DFT results

Crystal & Symmetry & Functional & Result \\
\hline
monoclinic Au6Mn2Rh & No. 12 & DFT-r2SCAN & Mn 3d partial density of states at the Fermi level per eV per Mn atom 0.18; Rh 4d partial density of states at the Fermi level per eV per Rh atom 0.57; Au 5d partial density of states at the Fermi level per eV per Au atom 0.065 \\
hexagonal Hf2NbZn6 & No. 191 & DFT-r2SCAN & Hf 5d partial density of states at the Fermi level per eV per Hf atom 1.49; Nb 4d partial density of states at the Fermi level per eV per Nb atom 1.17; Zn 3d partial density of states at the Fermi level per eV per Zn atom 0.023 \\
tetragonal Rh2Ta5V & No. 115 & DFT-r2SCAN & Ta 5d partial density of states at the Fermi level per eV per Ta atom 0.34; V 3d partial density of states at the Fermi level per eV per V atom 0.81; Rh 4d partial density of states at the Fermi level per eV per Rh atom 0.28 \\
Ca2LaAg2Al7 & R-3m & DFT-r2SCAN & Ca 3d partial density of states at the Fermi level per eV per Ca atom 0.43; La 5d partial density of states at the Fermi level per eV per La atom 0.70; La 4f partial density of states at the Fermi level per eV per La atom 0.086; Ag 4d partial density of states at the Fermi level per eV per Ag atom 0.048; Al 3p partial density of states at the Fermi level per eV per Al atom 0.30 \\
ScZrSi & P4/nmm & DFT-r2SCAN & Sc 3d partial density of states at the Fermi level per eV per Sc atom 0.71; Zr 4d partial density of states at the Fermi level per eV per Zr atom 0.86; Si 3p partial density of states at the Fermi level per eV per Si atom 0.18 \\
Y11Au4In9 & Cmmm & DFT-r2SCAN & Y 4d partial density of states at the Fermi level per eV per Y atom 0.71; Au 5d partial density of states at the Fermi level per eV per Au atom 0.070; In 5s partial density of states at the Fermi level per eV per In atom 0.032; In 5p partial density of states at the Fermi level per eV per In atom 0.29 \\
monoclinic Co2Ir & No. 12 & DFT-r2SCAN & Co 3d partial density of states at the Fermi level per eV per Co atom 0.66; Ir 5d partial density of states at the Fermi level per eV per Ir atom 0.47 \\
Sr2RhSn8 & P4/mmm & DFT-r2SCAN & Sr 4d partial density of states at the Fermi level per eV per Sr atom 0.16; Rh 4d partial density of states at the Fermi level per eV per Rh atom 0.23; Sn 5s partial density of states at the Fermi level per eV per Sn atom 0.041; Sn 5p partial density of states at the Fermi level per eV per Sn atom 0.20 \\
triclinic Cu6GeZn2 & No. 2 & DFT-r2SCAN & Cu 3d partial density of states at the Fermi level per eV per Cu atom 0.076; Zn 3d partial density of states at the Fermi level per eV per Zn atom 0.007; Ge 4s partial density of states at the Fermi level per eV per Ge atom 0.072; Ge 4p partial density of states at the Fermi level per eV per Ge atom 0.33 \\
tetragonal Cl12CrMn2Rb6 & No. 139 & r²SCAN+U+rVV10 & Mn 3d partial density of states at the Fermi level per eV per Mn atom 0.00; Cr 3d partial density of states at the Fermi level per eV per Cr atom 0.52; Cl 3p partial density of states at the Fermi level per eV per Cl atom 0.014 \\
monoclinic Ba2MgPd2 & No. 12 & DFT-r2SCAN & Ba 5d partial density of states at the Fermi level per eV per Ba atom 0.61; Pd 4d partial density of states at the Fermi level per eV per Pd atom 0.099 \\
orthorhombic CaNPRu2 & No. 63 & DFT-r2SCAN & Ca 3d partial density of states at the Fermi level per eV per Ca atom 0.16; Ru 4d partial density of states at the Fermi level per eV per Ru atom 0.57; P 3p partial density of states at the Fermi level per eV per P atom 0.10; N 2p partial density of states at the Fermi level per eV per N atom 0.17 \\